Computed values

We ran DD-RSH-CAM on interstitial Cr in rutile GeO2 in P42/mnm (remark: a lower state may be missing; less sure for a partly filled d or f shell; the host's gap may be too wide; this method missed its lab check) and found that its (+3/+2) CTL above the VBM is 4.53 eV and its (+3/+2) CTL below the CBM is 0.70 eV.
We ran HSE06 on r²SCAN geometries on an interstitial Al atom in amorphous hydrogenated silicon nitride, a-SiN:H, containing 20 at.% H (ground-state site in each structural model, averaged over models) (remark: not checked against measurements; the glass is a bond-switching model; an electronic state is unsure; charge or spin leaves the guest in some cells; the guest binds to a flaw of the glass in some cells) and found that its (+1/0) CTL above the VBM is 3.70 eV.
When an interstitial Ba atom in amorphous hydrogenated silicon nitride, a-SiN:H, containing 20 at.% H (ground-state site in each structural model, averaged over models) is calculated with r2SCAN meta-GGA (remark: not checked against measurements; the glass is a bond-switching model; the guest binds to a flaw of the glass in some cells), the (+2/0) CTL above the VBM is 1.75 eV.
We ran HSE06 hybrid DFT on Cl on Se's site in cristobalite-like GeSe2 in I-42d (remark: the host's gap may be too narrow; this method missed its lab check) and found that its (+1/-1) CTL above the VBM is 1.39 eV and its (+1/-1) CTL below the CBM is 1.09 eV.
We ran r²SCAN+rVV10 on substitutional H on the S site in freestanding 1T-HfS<sub>2</sub> monolayer (remark: a shallow level, mostly set by the cell's size; depends on the cell's size; such values missed their lab check) and found that its (+1/0) CTL above the VBM is 1.39 eV, its (+1/0) CTL below the CBM is 0.23 eV and its CTL (+1/0) w.r.t. vacuum is -5.32 eV.
We ran r²SCAN with HSE06 band edges + a polaron self-interaction correction on Ca on Al's site in alpha-Al2O3 in R-3c (remark: the host's gap may be too narrow; this method missed its lab check) and found that its (0/-1) CTL above the VBM is 1.85 eV and its (0/-1) CTL below the CBM is 6.26 eV.
When Si_S in free-standing monolayer 2H-MoS<sub>2</sub> is calculated with dielectric-dependent range-separated hybrid r²SCAN (remark: such values missed their lab check), the (0/-1) CTL above the VBM is 1.25 eV, the (0/-1) CTL below the CBM is 1.50 eV, the CTL (0/-1) w.r.t. vacuum is -5.41 eV, the (-1/-2) CTL above the VBM is 2.94 eV, the (-1/-2) CTL below the CBM is -0.19 eV and the CTL (-1/-2) w.r.t. vacuum is -3.72 eV.
When an indium dopant on an antimony site in orthorhombic Sb<sub>2</sub>Se<sub>3</sub> in Pnma (4c Wyckoff site, 5 Se neighbors, mean distance 2.84 Å) is calculated with HSE06 hybrid DFT (remark: a charge may not be stable; a lower state may be missing), the (0/-2) CTL above the VBM is 1.22 eV and the (0/-2) CTL below the CBM is 0.24 eV.
We ran DD-r²SCAN on a vacancy–fluorine defect pair (Va<sub>Zr</sub>–F<sub>O</sub>) in monoclinic HfZrO<sub>4</sub> in Pc (ordered alloy, lowest-energy configuration for each charge state) (remark: its two charges lie on unlike sites or axes; not checked against measurements) and found that its (-1/-3) CTL above the VBM is 1.99 eV, its d(E<sub>T</sub> − E<sub>V</sub>)/dp, -1/-3 level is 7 meV/GPa and its d(E<sub>C</sub> − E<sub>T</sub>)/dp, -1/-3 level is 6 meV/GPa.
We ran r²SCAN with HSE06 band edges on an yttrium dopant on a silicon site in alpha-Si<sub>3</sub>N<sub>4</sub> (6c Wyckoff site, 4 N neighbors, mean distance 1.74 Å) (remark: less sure for a partly filled d or f shell; the host's gap may be too narrow; this method missed its lab check) and found that its (0/-1) CTL above the VBM is 1.78 eV and its (0/-1) CTL below the CBM is 4.35 eV.
When a manganese dopant on an aluminum site in zinc-blende AlSb is calculated with r²SCAN+rVV10 with HSE06 band edges (remark: spin-orbit coupling matters here, and is left out; less sure for a partly filled d or f shell; this method missed its lab check), the (0/-1) CTL above the VBM is 0.24 eV and the (0/-1) CTL below the CBM is 1.52 eV.
We ran HSE06 + a hydrogenic model with r²SCAN's band mass on an aluminum dopant on a zinc site in zinc-blende ZnSe (remark: the host's gap may be too narrow; this method missed its lab check) and found that its (+1/0) CTL above the VBM is 2.40 eV and its (+1/0) CTL below the CBM is 0.02 eV. Experiment gives ZnSe (F-43m) a defect level below the conduction band of 25.6 meV (for Al, donor) and a defect level below the conduction band of 26.3 meV (for Al, donor).